DFT results

At the MACE-MPA-0+D3(BJ) (machine-learned potential) level, ZnMgSiO4 (I212121) shows a bulk modulus of 104 GPa. At the PBEsol level, Mo substituting for Ta in Ta2O5 (Cmmm) (1 in 8) shows a substitution energy of 3.67 eV. According to r²SCAN, a neutral titanium vacancy (site 1 of 2) in ordered Hf0.25Ti0.75N (R-3m) (32-atom cell) has a mean outward shift of the defect site's first shell of neighbours of 0.082 Å and a largest shift of a host atom of 0.107 Å. According to PBEsol, lead on the sodium site in NbTaLiNaO6 (R3) (1 in 4) has a lattice constant a of 5.417 Å, a lattice constant c of 13.76 Å, a mean distance from the doped site to its 6 nearest neighbours of 2.557 Å and a change in volume per atom of 2.812 %. At the WC level, Al4GaP3As2 (R3m) shows a hole mass (harmonic mean over directions) of 0.263 m_e. According to LDA, PdAs2(0 0 1) surface (C2/c) (13.3 Å film) has a mean distance to the nearest neighbour of 2.421 Å, a distance between the film's outermost nuclei of 11.62 Å and a shortest distance between two atoms of 2.374 Å. According to PBE, NbN (Amm2) (under -1.2% of biaxial strain in the (10-10) plane) has a lattice constant a of 2.846 Å, a lattice constant b of 2.924 Å and a lattice constant c of 5.163 Å. At the B3LYP level, Cd substituting for Al in YAlO3 (R-3c) (25% Cd) shows a calculated widest gap near the Fermi level of 5.475 eV, a calculated gap between filled and empty levels of 0.000 eV, a net spin moment of the cell of 1 μB and a largest spin moment on one atom of 0.139 μB. According to PBEsol+D3(BJ), hydrogen on the oxygen site (next to 3 In and 1 Zn) in In4ZnCdO8 (I-4m2) (1 in 16) has a calculated widest gap near the Fermi level of 1.636 eV and a calculated gap between filled and empty levels of 0.000 eV. According to PBE+D3(BJ), ordered Sb2Se0.5Te2.5 (P2/m) has a formation energy of -0.15 eV/atom. According to optB86b-vdW, the (111) surface of L12 TiZn3 (Pm-3m) (8.9 Å film) (remark: doubtful: it includes the strain energy of another functional's geometry) has a surface energy of 1.65 J/m2. At the PBE level, NaCl-type HfC shows a volume of 12.6 Å³/atom. At the HSE06@PBE level, ordered W0.25Mo0.75S2 (Pmm2) shows a calculated widest gap near the Fermi level of 1.294 eV and a calculated gap between filled and empty levels of 1.294 eV. At the PET-OMAD-S (machine-learned potential) level, a neutral N vacancy in rock-salt ZrN (Fm-3m) (32-atom cell, Zr-rich) shows a formation energy of -0.74 eV. At the r²SCAN level, Fe2MgO4 (Fd-3m) (remark: not the ground state) shows a net magnetic moment of 1.43 μB/atom. In the lab, Fe2MgO4 (Fd-3m) shows a saturation moment per atom of 0.157 μB (spinel). According to LDA, 1T-VS2 (P-3m1) has a volume of 15.4 Å³/atom. At the PBE+D3 level, Al5GaN4As2 (P31m) shows a formation energy of -0.73 eV/atom. According to PBEsol, manganese on the silver site in InAgSe2 (P4/nmm) (1 in 8) has a lattice constant a of 3.932 Å, a lattice constant c of 11.32 Å, a mean distance from the doped site to its 6 nearest neighbours of 2.641 Å and a change in volume per atom of -0.026 %. According to WC, aluminum at a substitutional site in diamond cubic Si (6.25% Al) has a calculated widest gap near the Fermi level of 0.252 eV and a calculated gap between filled and empty levels of 0.000 eV. When undoped Si (cubic, Fd-3m) is measured, the band gap is 1.12 eV (298 K). At the PBE level, BiAgS2(11-20) surface (R-3m) (8.0 Å film) shows a calculated band gap of 0.82 eV. In the lab, bulk BiAgS2 (phase not stated) shows a band gap of 0.9 eV (reflectivity). According to PBEsol, PtNiCo2Si8 (I4/mmm) (remark: doubtful) has a density of states within about 0.4 eV of the Fermi level of 0.229 states/eV per atom. At the rev-vdW-DF2 level, Hf5N5O2 (C2/m) shows a density of states within about 0.4 eV of the Fermi level of 0.113 states/eV per atom. According to PBEsol, TiGeSi(0 0 1) surface (C2/c) (4.3 Å film) has a surface energy of 1.79 J/m2. At the PET-OMat-S (machine-learned potential) level, FePt2Ni (Pmmm) shows a lowest optical phonon at the zone centre (negative if imaginary) of 90.26 cm⁻¹. According to PBE+D3(BJ), Si2CGe(1 1 0) surface (Pmn21) (9.2 Å film) has a work function of 4.29 eV. At the PBE level, AlIn5As6 (Cm) shows a bulk modulus of 51 GPa. At the r²SCAN level, the (001) surface of ThSb (Fm-3m) (18.9 Å film) shows a calculated band gap of 0.00 eV. According to PBE, rock-salt InN(1 1 0) surface (Fm-3m) (6.6 Å film) has a density of states within about 0.2 eV of the Fermi level of 0.192 states/eV per atom. At the PBEsol level, LuYF6 (P2/m) shows a lattice constant a of 4.293 Å, a lattice constant b of 3.886 Å and a lattice constant c of 6.731 Å. At the r²SCAN level, a neutral chlorine vacancy (4-fold site) in BiBa2SbO4Cl2 (Amm2) (30-atom cell, from the pure elements) shows a formation energy of 4.43 eV. According to r2SCAN+rVV10, NiCoF4(0 1 0) surface (Cmmm) (10.0 Å film) has a net magnetic moment of 0.83 μB/atom. According to PBE, zinc on the gallium site in GaInPSb (R3m) (1 in 7) has a lattice constant a of 4.239 Å, a lattice constant c of 21.61 Å, a mean distance from the doped site to its 4 nearest neighbours of 2.572 Å and a change in volume per atom of -1.315 %.